First-principles data

K2HgO2 in I4/mmm, +1% [110] uniaxial strain, lateral dimensions fixed
functional: DFT-PBEsol
static ε_r: 6.7

PtBi2 in I4/mmm, ε_biax = +1% in the (001) plane
functional: PBE+D3(BJ)
cell parameter a: 3.428 Å
c-axis lattice parameter: 12.47 Å
density: 13.89 g/cm³
⟨d_NN⟩: 2.976 Å
shortest center-to-vertex distance in the Bi coordination polyhedron: 2.976 Å
maximum distance from Bi to its first-shell neighbors: 2.976 Å
observed: unstrained PtBi2 (pyrite, Pa-3): density 13.526 g/cm³ (298 K)

HfZrO4 in P-4m2
functional: DFT-r2SCAN
lowest q = 0 optical phonon frequency ν_opt (minus sign if imaginary): 77.33 cm^-1

WTiSi2 in Pmm2, ε_biax = +1% in the (001) plane
functional: WC
DOS near E_F (about ±0.2 eV): 0.406 states/eV per atom
mean carrier speed at the Fermi energy: 6.001 10⁵ m/s

SiGe in Cm, -0.8% biaxial strain in the (001) plane
functional: HSE06@PBE
theoretical bandgap energy: 1.06 eV
observed: Si0.5Ge0.5 (alloy, amorphous): optical gap 1.43 eV (film, hydrogenated a-Si,Ge:H, about 50 at.% Ge, magnetron sputtered, Tauc plot)

CdZnTe2 in P-4m2
functional: DFT-PBE
cell parameter a: 4.511 Å
c-axis lattice parameter: 6.444 Å
density: 5.483 g/cm³
⟨d_NN⟩: 2.736 Å

AlTaO4 in C2/c
functional: DFT-PBE
remark: doubtful: it includes the strain energy of another functional's geometry
formation enthalpy: -2.80 eV atom⁻¹

SnBrCl in P4/nmm
functional: optB86b-vdW
theoretical bandgap energy: 2.39 eV